{"compound": "a shorted capacitor of polar (Pca21) Hf0.5Zr0.5O2 (111) between Si-ended CoSi2(111) electrodes", "system": "6 cation planes thick, ordered alloy, fluorite-type CoSi2 strained to fit the film, abrupt single-domain model, polarization counted from cubic fluorite, at the interface that the polarization points away from", "method": "r2SCAN+rVV10", "remark": "not checked against measurements", "area-normalised count of contacts from film oxygen to electrode silicon [per nm²]": 6.6, "shortest O(film)–Si(electrode) distance [Å]": 1.69, "average O–Si contact length (O in the film, Si in the electrode) [Å]": 1.75, "area-normalised count of contacts from film hafnium to electrode silicon [per nm²]": 11.0, "shortest Hf(film)–Si(electrode) distance [Å]": 3.08, "average Hf–Si contact length (Hf in the film, Si in the electrode) [Å]": 3.25}